{"formula": "In2IrSr8", "sg": "C2/m", "xc": "r2SCAN", "shear modulus [GPa]": 11.6, "Young's modulus [GPa]": 29.5, "Poisson ratio": 0.28, "density [g/cm³]": 4.46, "hydrostatic bulk modulus [GPa]": 21.7, "universal anisotropy index": 0.67}
{"formula": "Sr2Bi2O2Se3", "sg": "C2/m", "xc": "r2SCAN", "electrons per atom (filled shells, Se 4p)": 4.9, "band centre from the valence band top (filled shells, Se 4p) [eV]": -2.11}